H migration by the interstitial mechanism in 4H-SiC (P63mc) (path: the lowest for long-range travel within one plane, charge +1) was studied in HSE06 (remark: not checked against measurements), where its diffusion energy barrier equals 0.58 eV.

Within r2SCAN, a Zr vacancy in ZrSi (zirconium monosilicide) (No. 63) (remark: this method missed its lab check on diffusion in compounds; a lower path may exist) is found to have an activation energy for migration along [100] of 3.34 eV, a diffusion activation energy Q along the a axis, defect formation plus migration, stoichiometric composition at 300 °C of 5.62 eV, an Em along b of 4.76 eV, a b-axis diffusion activation energy, E_f + Em, stoichiometric crystal at 300 °C of 7.04 eV, a migration barrier along c of 3.34 eV and an activation enthalpy for diffusion parallel to c, ΔHf + ΔHm, at stoichiometry and 300 °C of 5.62 eV.

Vacancy-mediated migration of Ga in NiSi (nickel monosilicide) (No. 62) (substitutional on the Si site, paired with a Si vacancy, b < a < c setting) was studied in optB86b-vdW on r2SCAN geometries (remark: not checked against measurements; an upper bound; activation energies built on it missed their lab check), where its migration energy along [010] equals 1.48 eV, its Em (3D), upper bound equals 1.54 eV and its energy of the highest solute–vacancy exchange transition state above the lowest-energy solute–vacancy pair equals 0.57 eV.

Within RPBE, diffusion of the Si self-interstitial along the coincidence interface of tetragonal MoSi2(110) with Ti-terminated TiN(111) (coincidence-site match of 4:9 surface cells, θ = 0.1°, TiN strain 0.9%, 0.6%) (remark: the same calculation in r2SCAN missed its lab check; an idealized interface; may depend on the cell's width) is found to have a migration barrier along [-111] of 1.11 eV, an in-plane hopping barrier perpendicular to [-111] of 1.11 eV, a lowest-direction migration energy relative to bulk of 0.73 eV and a migration barrier in the easiest direction minus the bulk's, plus the segregation energy of -1.47 eV.